When EuAl3CmO7 [Cmm2, No. 35] is calculated with r2SCAN meta-GGA, the average partial charge on europium by Bader partitioning is 1.65 e, the average partial charge on aluminum by Bader partitioning is 2.55 e, the ⟨q_Bader⟩(Cm) is 2.17 e and the average partial charge on oxygen by Bader partitioning is -1.64 e.
When Rb4AmF10 [C2/m] is calculated with HSE06 hybrid DFT, the calculated min. direct gap is 2.53 eV.
We ran HSE06 hybrid DFT on Sc6Te3SeS2 [C2/m] and found that its calculated Eg^SOC is 0.00 eV.
When CrN (chromium(III) nitride) [Pmmn, No. 59] is calculated with r2SCAN meta-GGA, the net spin moment is 0.00 μB per atom.